Calculated properties

crystal; space group; functional; inverse screening length [Å⁻¹]
AlHgSbTe; R3m, rhombohedral; a fit to the RPA's screening (on r2SCAN's bands); 1.13